Q: What does transition-state theory on optB88-vdW//r²SCAN+rVV10 give for the reaction Cl* + SiH4 → H* + SiH3Cl on Si(100)-(2×1):Cl with one Cl per dimer atom (A = 1.18 nm², P = 10 Pa) (remark: r2SCAN+rVV10 missed its lab check on sticking probabilities)?
A: The log10(net TOF / s⁻¹) at 150 °C, without competing reactions is -15.0, the log10(net TOF / s⁻¹) at 250 °C, without competing reactions is -11.8, the log10(net TOF / s⁻¹) at 350 °C, without competing reactions is -9.6 and the log10(net TOF / s⁻¹) at 450 °C, without competing reactions is -8.0.

Task: estimate the PBEsol result for the band of the C-H stretch of CH3 bonded to N (the 3rd highest in wavenumber of 3 such; 3 modes per cell) at the reacting site after the step N-H* + SiMe2(NMe2)2 → N-SiMe(NMe2)2* + CH4 on β-Si3N4(0001) with 6.0 NH2/nm² and 6.0 NH/nm² (1.5 nm² per periodic cell) (remark: such values missed their lab check in r2SCAN+rVV10; the product may have lower forms).
Answer: harmonic vibrational frequency (intensity-weighted average) 2839 cm^-1

Task: estimate the scalar-relativistic r²SCAN result for the Br + W system (two neutral atoms in free space) (lowest state found, φ defined by V(r) = (Z_1Z_2e²/4πε_0r)φ(r)) (remark: not checked against measurements; lacks spin-orbit coupling, which matters here).
Answer: screening function at an interatomic distance of 1.8 Å 0.000140, screening function at an interatomic distance of 2 Å -8.54e-05 and screening function at an interatomic distance of 2.2 Å -0.000195

Task: estimate the transition-state theory on RPBE with r²SCAN+rVV10's prefactor result for an individual Al ad-atom on Al(111) whose topmost layer has one in four atoms replaced by Ta (remark: not checked against measurements; the added element's arrangement is assumed).
Answer: k_hop per path along the easiest direction (T = 25 °C) 1.6e+07 s⁻¹, k_hop per path along the easiest direction (T = 100 °C) 1.7e+08 s⁻¹, k_hop per path along the easiest direction (T = 250 °C) 2.4e+09 s⁻¹ and k_hop per path along the easiest direction (T = 400 °C) 1.1e+10 s⁻¹

Task: estimate the r2SCAN result for an In atom (bonded to 5 O; to 6 O without the defect; 2.36 Å from the defect) at an O vacancy (charge +2; the missing O was bonded to 2 In and 2 Zn; nearest metals In at 2.4 Å, Zn at 2.4 Å, In at 2.4 Å, Zn at 2.5 Å and Zn at 3.2 Å) in amorphous InGaZnO4 quenched at 270 K/ps (remark: such values missed their lab check, which had only other elements; a learned potential made the glass).
Answer: ¹¹⁵In nuclear quadrupole coupling constant (C_Q) -289 MHz and electric-field-gradient (EFG) asymmetry η 0.48

Task: estimate the r²SCAN with HSE06 band edges + a polaron self-interaction correction result for interstitial K in α-Al2O3 [R-3c] (remark: a lower state may be missing).
Answer: ZPL energy for hole capture by the 0 charge state 6.55 eV, relaxation energy for hole capture in charge state 0 1.49 eV, mean phonon energy ħω for hole capture at q = 0 72 meV, lower bound on the HR factor for hole capture at charge 0 20.8, classical hole capture barrier from the configuration coordinate diagram (initial charge 0) 4.30 eV and emission bandwidth at 300 K for hole capture by a center of charge 0 0.82 eV

Task: estimate the HSE06 result for hydrogen at an interstitial site in 2H-MoSe2 (remark: not checked against measurements).
Answer: emission bandwidth at 300 K for hole capture by a center of charge 0 0.36 eV

Q: What does HSE06 on r²SCAN geometries give for an O atom (bonded to 4 In at 2.06 to 2.33 Å) in amorphous In-Ga oxide (In:Ga = 3:1) (defect-free, quenched sample 2) (remark: such values missed their lab check; a learned potential made the glass)?
A: The ¹⁷O quadrupolar coupling constant C_Q is -3.04 MHz.

Q: What does r2SCAN give for Be on Zr's site in ZrO2 [P42/nmc] (remark: this charge state isn't settled)?
A: The Be–O nearest-neighbour bond length for charge +4 is 1.55 Å, the distance of the Be atom from the lattice site, charge +4 is 0.92 Å, the Be–O nearest-neighbour bond length for charge +3 is 1.58 Å and the distance of the Be atom from the lattice site, charge +3 is 0.77 Å.

Q: What does r2SCAN give for a Zn atom (bonded to 4 O; 3.87 Å from the defect) at interstitial H (charge +1; as a hydroxyl; nearest metals Ga at 2.3 Å, Ga at 2.5 Å, Ga at 2.6 Å, In at 2.7 Å and In at 3.5 Å) in amorphous 2:2:1 indium-gallium-zinc oxide (remark: such values missed their lab check; a learned potential made the glass; includes a lasting rearrangement of the glass)?
A: The ⁶⁷Zn quadrupolar coupling constant C_Q is 26.8 MHz and the electric-field-gradient (EFG) asymmetry η is 0.18.

Task: estimate the r²SCAN+rVV10 result for ZrO2:Y (Pca2₁, 6.25% cation-site substitution, 1.56% of O sites vacant for charge balance) ((001) film, 0% biaxial strain, one Zr30Y2O63 SQS, lowest-barrier unconstrained switching path found, 32 f.u.) (remark: not checked against measurements).
Answer: transition-state energy for polarization switching, relative to the initial polar state 28.0 meV per formula unit

Q: What does RPBE on r²SCAN geometries give for Al dissolved in Mo [Im-3m, cubic] (remark: the same calculation in r2SCAN missed its lab check on differences between solutes)?
A: The equilibrium activation enthalpy of vacancy-assisted diffusion, with its most stable site as the zero of energy is 4.04 eV.